Calculated properties

[DFT (PBEsol)] 21R-silicon carbide, biaxially strained by -1.6% in the (0001) plane: electron band mass = 0.50 mₑ; vs experiment: unstrained SiC (α, wurtzite, P63mc): electron mass 0.6 m_e